First-principles data

cubic Cs2ThBr6 in Fm-3m, compare: mixture
functional: PBEsol against the same mixture
E(compound) − E(competing-phase mixture) in PBEsol: -66 meV atom⁻¹

hexagonal CoH3TeO6 in P63, compare: mixture
functional: PBEsol against the same mixture
E(compound) − E(competing-phase mixture) in PBEsol: 21 meV atom⁻¹

orthorhombic TaRhP in Pnma, compare: mixture
functional: PBEsol against the same mixture
E(compound) − E(competing-phase mixture) in PBEsol: -11 meV atom⁻¹

orthorhombic BaSrZr2O6 in Imm2, compare: mixture
functional: PBEsol against the same mixture
E(compound) − E(competing-phase mixture) in PBEsol: 10 meV atom⁻¹

RbLiMgI4 in I-4, compare: mixture
functional: PBEsol against the same mixture
E(compound) − E(competing-phase mixture) in PBEsol: 20 meV atom⁻¹

rhombohedral ScAlN2 in R-3m, compare: mixture
functional: PBEsol against the same mixture
E(compound) − E(competing-phase mixture) in PBEsol: 136 meV atom⁻¹

Pr5Pt3Au in P63/mcm, compare: mixture
functional: PBEsol against the same mixture
E(compound) − E(competing-phase mixture) in PBEsol: 143 meV atom⁻¹

rhombohedral NiBO3 in R-3, compare: mixture
functional: PBEsol against the same mixture
E(compound) − E(competing-phase mixture) in PBEsol: 95 meV atom⁻¹

Cs2SrF4 in I4/mmm, compare: mixture
functional: PBEsol against the same mixture
E(compound) − E(competing-phase mixture) in PBEsol: 19 meV atom⁻¹

tetragonal LiAl(SO4)2 in P-4, compare: mixture
functional: PBEsol against the same mixture
E(compound) − E(competing-phase mixture) in PBEsol: 51 meV atom⁻¹

monoclinic Ca2(OH)4·3H2O in C2, compare: mixture
functional: PBEsol against the same mixture
E(compound) − E(competing-phase mixture) in PBEsol: 5 meV atom⁻¹

cubic YB12 in Fm-3m, compare: mixture
functional: PBEsol against the same mixture
E(compound) − E(competing-phase mixture) in PBEsol: -21 meV atom⁻¹